Calculated properties

transition-state theory on ωB97M-V//r2SCAN+rVV10 gives the reaction BCl3 → BCl2* + Cl* on SiO2 (amorphous, dried, strained exposed Si, 1.4 free OH/nm²) (surface cell area 1.45 nm², p = 10 Pa) (remark: r2SCAN+rVV10 missed its lab check on sticking probabilities; one patch of a glass that a learned potential made; the slab has a lower form) an Arrhenius parameter E_a for the rate constant from the adsorbed state at 250 °C of 0.35 eV, a log10 of the surface reaction rate constant relative to the adsorbed state, k in s⁻¹, T = 250 °C of 9.6, a log10(k_rev/s⁻¹) at 250 °C of -3.3 and a log₁₀ of the forward reaction rate per surface site (s⁻¹) at 250 °C, back reaction ignored of 2.6.